crystal & symmetry & case & method & result \\
\hline
Ni$_{2}$ZrSi$_{2}$ & I4/mmm, #139 & Sn substituting for Ni (SnNi), 1 in every 10 substituted & GGA-PBEsol & substitution energy E$_{sub}$ 3.01 eV \\
AuCuLaGe$_{2}$ & I$\bar{4}$m2, #119 & (100) surface plane, film 4.3 angstroms in thickness & r²SCAN & average distance from each atom to its closest neighbor 2.597 Å; film thickness measured between the outermost atomic centers 2.334 Å; minimum nearest-neighbour distance 2.455 Å \\
Ga$_{2}$Ca$_{3}$O$_{6}$ & I4/mmm, #139 & N substituting for O (NO) (2-fold site), x_N = 16.7% & HSE06 & calculated maximum gap around the Fermi energy 1.522 eV; calculated HOMO-LUMO gap 0.000 eV; cell spin magnetic moment 1 μB; highest spin moment of any atom 0.648 μB \\
NbTaGe & Pnma, #62 & - & optB88-vdW & mean density of states in a window of roughly ±0.4 eV centred on E$_{F}$ 0.400 states/eV per atom \\